At the rev-vdW-DF2//r²SCAN+rVV10 level, initially clean m-HfO2(-111) after O → 2 Br exchange at 0.8 O sites per nm² (1.31 nm² supercell) shows a shift of the vacuum level from the unmodified surface, relative to the potential deep in the slab of 0.37 eV.

According to RPBE//r²SCAN+rVV10, silicon (111) surface, initially bare with a (2×2) adatom and rest-atom structure, with 10.4 × 10¹⁴ H atoms/cm² adsorbed (1.53 nm² supercell) (remark: a rebuilt layer, which a real surface needn't reach; r2SCAN+rVV10 missed its lab check on level shifts) has a shift of the vacuum level from the unmodified surface, relative to the potential deep in the slab of -0.19 eV.

According to rev-vdW-DF2//r²SCAN+rVV10, a rearranged form of amorphous Si3N4 with NH2 and NH, after adsorbing 3.4 HCl per nm² (1.16 nm² cell) (remark: a rebuilt layer, which a real surface needn't reach; one patch of a glass that a learned potential made) has a shift of the vacuum level from the unmodified surface, relative to the potential deep in the slab of 0.66 eV.

At the HSE06//r²SCAN+rVV10 level, AlN(10-10), with one F on each top Al and one H on each top N, after replacing 6.5 N per nm² by 3 F each (0.93 nm² supercell) (remark: a rebuilt layer, which a real surface needn't reach) shows a shift of the vacuum level from the unmodified surface, relative to the potential deep in the slab of -0.59 eV.